First-principles data

formula & space group & system & functional & remark & surface energy per unit area [J m-2] \\
\hline
LaMg₂Ga₄ (0 1 3) surface & Immm & - & r2SCAN meta-GGA & - & 0.8 \\
Li₅AsS₄Br₂ (1 2 0) surface & Amm2 & - & r2SCAN+rVV10 & perhaps lowered by a distortion & 0.4 \\
CaPdBi₂ (1 0 1) surface & P4/nmm & - & r2SCAN meta-GGA & - & 0.5 \\
ZnSiAsP (0 1 0) surface & Cc & - & r2SCAN meta-GGA & - & 0.9 \\
MgZn2BeO4 & Pmn21 & (110) surface & r2SCAN meta-GGA & - & 1.2 \\
CdZrN₂ (101̄1) surface & P3m1 & - & r2SCAN meta-GGA & may be polar & 1.4 \\
Y₃Ga₃Si (0 0 1) surface & Imm2 & - & r2SCAN meta-GGA & - & 0.9 \\
Zr₄NiCu (3 1 0) surface & I422 & spin-paired calculation & r2SCAN meta-GGA & - & 1.8 \\
LiMg3Ga3 & Cmcm & (021) surface & r2SCAN meta-GGA & perhaps lowered by a distortion & 0.7 \\
HoPt₄ (1 2 1) surface & Imma & - & r2SCAN meta-GGA & - & 1.7 \\
ordered CdSn₀.₅Si₀.₅As₂ (1 2 1) surface & I4̄ & - & r2SCAN+rVV10 & - & 0.8 \\
Ti₃Mn (0 1 3) surface & Immm & spin-paired calculation & r2SCAN meta-GGA & - & 2.3 \\
Sr3Ga8 & Immm & (017) surface & r2SCAN meta-GGA & - & 0.8 \\
Nd₂Co₂In (2 2 1) surface & P4/mbm & - & r2SCAN meta-GGA & - & 1.1 \\
Ta₂VC₃ (1 3 1) surface & C2/m & - & r2SCAN meta-GGA & - & 1.6 \\
ordered GaAs₀.₂₅P₀.₇₅ (3 1 1) surface & P4̄3m & - & r2SCAN meta-GGA & - & 1.1 \\